Calculated properties

PBEsol on HSE06 geometries gives a nearest-neighbor C$_\text{O}$–F$_\text{O}$ pair in monoclinic HfO$_{2}$ (charge 0, spin 1/2, on the O site with 4 Hf at a mean 2.20 Å and the O site with 3 Hf at a mean 2.08 Å, about C1 symmetry, nucleus: Hf with 6 O at 2.06 to 2.25 Å and 1 C at 2.24 Å, 2.24 Å from the atom with the most spin) (remark: this charge is never the stable one; the isotropic part lacks core polarization) a Hf-177 isotropic HFCC of 48.8 MHz and a ¹⁷⁷Hf anisotropic hyperfine parameter b (A∥ = a + 2b) of 7.16 MHz.
r2SCAN on HSE06 geometries predicts that the H$_\text{i}$ defect in HfZrO$_{4}$ (Pc) (polar orthorhombic phase, Hf and Zr in alternate (001) planes, charge 0, spin 1/2, about C1 symmetry, nucleus: Hf with 7 O at 2.04 to 2.31 Å and 1 H at 2.41 Å, 3.37 Å from the atom with the most spin) (remark: hardly checked against measurements for such a metal; this charge is never the stable one; the isotropic part lacks core polarization) has a Hf-177 isotropic HFCC of -13.4 MHz and a ¹⁷⁷Hf anisotropic hyperfine parameter b (A∥ = a + 2b) of 0.95 MHz.